formula; symmetry; system; method; remark; defect formation energy [eV]
As2Ga7PSb4; Imm2; V_Sb (q = 0) (site 4 of 4), 28-atom supercell, referenced to the pure elements; PBEsol+D3(BJ); doubtful: it includes the strain energy of another functional's geometry; 2.66
Fe2IrTi; F-43m; V_Ti (q = 0), 32-atom supercell, referenced to the pure elements; PBEsol; -; 3.79
Ba2Pd9Sr; C2/m; V_Pd (q = 0) (site 1 of 3), 36-atom supercell, referenced to the pure elements; r2SCAN; -; 1.26
Au4Cu; C2/m; Au_Cu (q = 0), 30-atom simulation cell, Au-rich chemical potentials; PBEsol; -; 0.07
InAlP2; Pmm2; neutral P vacancy (site 3 of 6), 24-atom cell, from the pure elements; r2SCAN; -; 3.57
Cs3K2AuAs2; R-3m; neutral Ar interstitial, 32-atom cell, from the pure elements; PET-MAD-S 1.6 (machine-learned potential); -; 1.63
In2MgO6Sn; R3; V_Mg (q = 0), 40-atom supercell, referenced to the pure elements; LAK; doubtful: it includes the strain energy of another functional's geometry; 9.93
F6WZn; R-3; V_Zn (q = 0), 32-atom supercell, referenced to the pure elements; GAM; -; -1.12
BaGePdSi2; I4mm; V_Pd (q = 0), 45-atom supercell, referenced to the pure elements; PBEsol; -; 2.93
CLa6O5; C2/m; V_O (q = 0) (site 3 of 3), 36-atom supercell, referenced to the pure elements; r²SCAN+rVV10; doubtful: it includes the strain energy of another functional's geometry; 6.97
HgZn2SSe2; Pm; neutral O interstitial, 24-atom cell, from the pure elements; PBEsol; -; -0.06
UCu2Si2; P4/nmm; neutral Cu-on-U antisite, 30-atom cell, from the pure elements; MACE-MPA-0 (machine-learned potential); -; 2.32
Pb7S2Se3Te2; P-1; Te_Se (q = 0) (site 2 of 2), 28-atom supercell, referenced to the pure elements; r2SCAN; -; 0.50
NbNiCuAl; F-43m; neutral Al-on-Nb antisite, 32-atom cell, from the pure elements; r2SCAN; -; -0.74
Ca2MnN4W; Pmn21; V_N (q = 0) (site 2 of 3), 32-atom supercell, referenced to the pure elements; SevenNet-l3i5 (machine-learned potential); -; 2.93
AuGaSc; P63/mmc; Ga_Sc (q = 0), 36-atom supercell, referenced to the pure elements; PET-OMat-S (machine-learned potential); -; 1.70
Al4C6Nb3; R-3m; V_C (q = 0) (next to 3 Al and 3 Nb), 52-atom supercell, referenced to the pure elements; PET-OMat-S (machine-learned potential); -; 0.38
CaCuIn; P31m; Cu_In (q = 0), 27-atom supercell, referenced to the pure elements; r²SCAN+SOC; -; 1.18
F2ILa; R-3m; V_I (q = 0), 32-atom supercell, referenced to the pure elements; SevenNet-0+D3(BJ) (machine-learned potential); -; 2.89
Au4Ge3Sr2Zn; P-4m2; V_Au (q = 0) (site 3 of 3), 30-atom supercell, referenced to the pure elements; r2SCAN; -; 1.36
Co2IrMo; P4/mmm; Ir_Mo (q = 0), 32-atom supercell, referenced to the pure elements; r2SCAN; -; 0.55
CdPbSe4Sn2; Pmmm; Cd_Sn (q = 0), 32-atom supercell, referenced to the pure elements; r²SCAN+rVV10; -; -0.40
Sc4RuAg; P4/mmm; neutral Sc vacancy (next to 4 Ag and 9 Sc), 24-atom cell, from the pure elements; PET-OMAD-S (machine-learned potential); -; 1.56
V3Pd5; Cmmm; neutral Pd vacancy (site 3 of 3), 32-atom cell, V-rich; MACE-MPA-0 (machine-learned potential); -; 1.84